Calculated properties

| crystal | space group | functional | volume-specific absorption cross-section σ_abs/V of a small sphere in H₂O (400–700 nm) [μm²/μm³] | volume-specific absorption cross-section σ_abs/V of a small sphere in H₂O (700–1350 nm) [μm²/μm³] |
|---|---|---|---|---|
| CaIr₂Al₂ | P4/nmm | r²SCAN | 15 | 5.7 |
| NiRhPt | I4mm | r²SCAN | 11 | 2.5 |